Computed values

G0W0 from r2SCAN, before the exciton run on Hf15NiO32 (space group P1) finished: theoretical G0W0 band gap without excitonic effects = 2.74 eV
DFT (r2SCAN) run on Al6TaTi (space group P4/mmm) finished: net spin moment = 0.00 μB per atom
DFT (r2SCAN) run on Ni3Co13 (space group Amm2), (001)-oriented surface finished: γ_surf = 2.41 J/m^2
r2SCAN+rVV10 run on TlAgHg2S4 (space group Pmn21) finished: V/N = 25.5 Å³/atom